Computed values

r²SCAN+rVV10 predicts that the reaction Br* + H* → HBr(g) (recombinative desorption) at two neighbouring rebonded atoms at a step's foot (Si-Br and Ge-H) on otherwise clean Si(001)-2×1 with rebonded SB steps (4.73 nm² cell) (remark: a structure isn't fully relaxed; the steps were kept buckled, though a level form with spins is lower in some methods) has a zero-point correction to the reaction energy (to the separated products) of -0.08 eV.